Simulation summary

Calculations on RuAl (CsCl prototype), Σ5 (310)[001] symmetric tilt GB, Ru on Al site (substituting on the most compressed Al site, one antisite atom per 0.84 nm²) with r2SCAN (remark: not checked against measurements) yield a segregation energy relative to a substitutional site in bulk RuAl (negative = favorable segregation) of 0.70 eV.
With r2SCAN, we obtain for Mn substituting for Ru at the metastable form of the coincidence interface of RuAl(110) with O-terminated α-quartz SiO2(0001) (substituting for Ru 0.6 Å from the interface plane, one solute atom per 1.26 nm², matched at 10:6 surface cells, rotated by 0°, SiO2 strained by 1.1% and -1%) (remark: not checked against measurements; an idealized interface, with no sites tried inside the SiO2; the partner has distorted; the clean interface may be only metastable; the host has moments that may be an artifact; the interface was relaxed in a higher electronic state) a segregation energy relative to a substitutional site in bulk RuAl (negative = favorable segregation) of -1.05 eV.
With PBEsol, we obtain for Si substituting for Al at the coincidence interface of RuAl(110) with N-terminated TiN(111) (one solute atom per 1.64 nm², matched at 13:21 surface cells, rotated by 11.3°, TiN strained by 1.7% and -1.2%) (remark: not checked against measurements; an idealized interface, with no sites tried inside the TiN) an E_seg,min (from a substitutional site in bulk RuAl, negative if bound) of 0.03 eV.
With r2SCAN, we obtain for P-for-Ru substitution at the CSL interface of RuAl(110) and WC-type TaN(0001) (Ta-terminated) (substitutional solute on the Ru sublattice at 1.1 Å from the interfacial plane, 1.51 nm² per solute, 6:10 supercell matching, rotation 24.7°, in-plane strain in TaN of 1.6% and -0.5%) (remark: not checked against measurements; an idealized interface, with no sites tried inside the TaN; a lower, rearranged form isn't counted) a segregation energy relative to a substitutional site in bulk RuAl (negative = favorable segregation) of -0.69 eV.